Computed values

removal of one neutral chlorine atom from HfCl2⁺ in vacuum to leave HfCl⁺ was studied in ωB97M-V//ωB97X-D3(BJ) (remark: not checked against measurements; spin-contaminated), where its dissociation energy at 0 K equals 4.58 eV. Bis(ethylcyclopentadienyl)ruthenium adsorbed on a full inhibitor layer of butanal (bound by butanal → C4H7O* + ½ H2; 6.1 per nm²), less one molecule per cell, on pristine Co(0001) (surface cell area 1.47 nm²) was studied in rev-vdW-DF2//r2SCAN+rVV10 (remark: not checked against measurements; the reference layer relaxed to a lower form), where its molecular adsorption energy (negative if bound) equals -0.41 eV. Within scalar-relativistic r2SCAN, an isolated neutral He–I atom pair (lowest-energy state found, μ > 0 for I(δ+) polarity) is found to have a dipole moment (0.35 Å apart) of 0.43 D, a dipole moment (0.4 Å apart) of 0.78 D, a dipole moment (0.45 Å apart) of 0.56 D, a dipole moment (0.5 Å apart) of 3.48 D, a dipole moment (0.6 Å apart) of 3.22 D and a dipole moment (0.7 Å apart) of 2.58 D. The reaction O-Hf(C5H5)(OH)2* + H2O → O-Hf(OH)3* + CpH (co-reactant's ligand exchange; following O-H* + HfCp(NMe2)3 → O-Hf(C5H5)(NMe2)2* + HNMe2 and then O-Hf(C5H5)(NMe2)2* + H2O → O-Hf(C5H5)(NMe2)(OH)* + HNMe2 and then O-Hf(C5H5)(NMe2)(OH)* + H2O → O-Hf(C5H5)(OH)2* + HNMe2; the grafted Hf is bonded to one O of the surface) on α-cristobalite SiO2(101) with 4.9 single silanols per nm² (1.63 nm² cell) was studied in r2SCAN+rVV10 (remark: not checked against measurements), where its adsorption energy before reaction (negative if bound) equals -0.75 eV, its reaction energy (from the separated reactants to the separated products) equals 0.39 eV, its reaction energy (from the separated reactants to the separated products, at the best site found) equals 0.23 eV, its reaction energy (from the separated reactants to the adsorbed products, before desorption) equals -0.09 eV and its desorption energy of the gaseous product equals 0.48 eV. Within B3LYP-D4/C-PCM, the first TS in the Mo-O bond-breaking reaction of H2PO4⁻(aq) with the MoO3 model cluster MoO2(OH)-OMoO2OH (3 further explicit waters, etchant at 1 mol/L, a path on which the metal first binds the new group; at this point: Mo-O forms and H transfer) is found to have a Mo-O distance (bond to the leaving group) of 1.879 Å, a magnitude of the imaginary frequency of 424 cm-1, a Mo-O distance (forming bond) of 2.606 Å and an angle between the forming bond and the bond to the leaving group of 76 degrees. A C atom (bonded to 2 H, C and Al, and to Mo of the surface) of intact adsorbed AlEt3 on Mo(110), with half a layer of O in threefold hollows (2×1) (coverage 0.89 per nm²) was studied in RPBE ΔSCF on r2SCAN+rVV10 geometries (remark: not checked against measurements; at best metastable, as a reacted form is lower), where its core-level C 1s binding-energy shift (relative to C bonded to 2 H, C and Al in gaseous AlEt3, after adding the adsorbate-free surface's work function) equals -1.15 eV. the gas-phase reaction SiCl3(CH2CH2CH3) + cyclo[CH2SiH2CH2SiH2] → SiCl2(CH2CH2CH3)(CH2SiH2CH2SiH2Cl) (second reactant: a molecular model of a carbosilane ring of two Si; surface modeled: a low-k organosilicate) was studied in ωB97X-D3(BJ), where its Hirshfeld charge on the less positive Si at the reaction site in the product equals 0.34 e and its Hirshfeld charge on the more positive Si at the reaction site in the product equals 0.37 e. Within r2SCAN with a full core hole, an O atom (neighbours Zn at 2.00 Å (which has 4 O), Zn at 2.02 Å (4 O), Zn at 2.13 Å (4 O), In at 2.16 Å (5 O)) in amorphous ternary oxide containing indium and zinc in a mole ratio of 1 to 3 (quenched sample no. 1, free of defects, convolved with a 1 eV broadening function, energies calibrated on the observed peak of ZnO) (remark: such values missed their lab check; a learned potential made the glass) is found to have an onset of the O K-edge absorption (where the cross-section reaches 0.25 Mb) of 531.92 eV, a centroid of the O K-edge absorption (over 528 to 548 eV) of 538.28 eV, a peak energy of the O K-edge absorption (1st of 2 peaks) of 533.8 eV and a peak energy of the O K-edge absorption (2nd of 2 peaks) of 535.7 eV. An interstitial F atom in zinc-blende Ge0.5Si0.5 (dopant-favourable growth limit, μ_F − μ_F(elemental) = -4.24 eV) was studied in r2SCAN with HSE06 band edges (remark: a lower state may be missing; not checked against measurements), where its formation energy with Fermi level at valence band top (charge +1) equals 2.17 eV, its formation energy with Fermi level at valence band top (charge -1) equals 2.80 eV and its formation energy with Fermi level in mid gap equals 2.25 eV. Within ωB97X-D3(BJ), gaseous PbO⁺ (doublet, cation of: lead monoxide) is found to have a zero-point energy of 0.038 eV and a harmonic wavenumber of 606 cm-1. An O atom (bonded to 3 In; 2.76 Å from the defect) at interstitial H (charge -1; as H on metal; nearest metals In at 1.8 Å, In at 2.1 Å, Zn at 2.5 Å, Ga at 2.5 Å and Zn at 3.2 Å) in amorphous In-Ga-Zn-O (In:Ga:Zn = 4:2:3) was studied in DFT (r2SCAN) (remark: such values missed their lab check; a learned potential made the glass; usually not the lowest form at this charge), where its quadrupole coupling C_Q of ¹⁷O equals 4.57 MHz and its field-gradient asymmetry η equals 0.30. Within r2SCAN+rVV10, an inhibitor layer of 1-hexyne (bound by BuCCH → C6H9* + ½ H2) on pristine Ru(0001) (1.57 nm² slab cell, inhibitor loading 0.6 molecules/nm²) is found to have a work function of 4.63 eV. orthorhombic antipolar ZrO2 (space group No. 61, Pbca) containing cerium on 18.8% of its cation sites (zero stress, one Zr26Ce6O64 special quasirandom structure (SQS)) was studied in DFT (LDA) (remark: not checked against measurements), where its energy relative to the polar Pca21 phase equals 0.7 meV per formula unit. the Σ89 (994)[1-10] symmetric tilt grain boundary in bcc W was studied in DFT (r2SCAN), where its radius of the largest interstitial hole, to the nearest nucleus equals 2.17 Å. Within RPBE//PBE0-D3(BJ), the gas-phase reaction Al(CH3CH(CH2)CH3)2(CH2CHCH2) → AlH(CH3CH(CH2)CH3)(CH2CHCH2) + CH3C(CH2)CH3 (remark: the same calculation in ωB97M-V missed its lab check) is found to have a reaction enthalpy at 298 K of 53.3 kJ/mol. Ga at the Si position in alpha-trisilicon tetranitride (6c site, 4 N neighbors, mean distance 1.73 Å, chemical potentials giving the lowest formation energy: Δμ(Ga) = -0.27 eV, Δμ(Si) = -1.6 eV (elemental references)) was studied in r2SCAN with HSE06 band edges (remark: the defect may not keep this charge in a larger cell; not checked against measurements), where its formation energy with Fermi level at valence band top (charge +1) equals 2.81 eV.